DFT results

1. Al$_{2}$As$_{5}$GaIn$_{2}$ (R3m), (11$\bar{2}$0) in-plane biaxial strain of -1%: CHGNet 0.3.0 (machine-learned potential) volume per atom 25.7 Å³/atom
2. BaGa2ZrO6 (R32): MACE-MPA-0 (machine-learned potential) volume per atom 12.1 Å³/atom
3. C$_{2}$GeHf$_{2}$Sn (P3m1): DFT (LDA) volume per atom 17.7 Å³/atom
4. SbTe$_{4}$V (Pmn2$_{1}$), (001) in-plane biaxial strain of -2%: PBE+D3(BJ) volume per atom 26.0 Å³/atom